Simulation summary

Hf2ZrS6 [R-3], -1% biaxial strain in the (0001) plane by PBE+D3(BJ) → perpendicular strain ε_⊥ along the (0001) normal 0.374 %
15R-silicon carbide by PBEsol → heat of formation -0.28 eV per atom; vs experiment: formation enthalpy = -65.6 kJ/mol, or -0.34 eV/atom (15R, 298 K)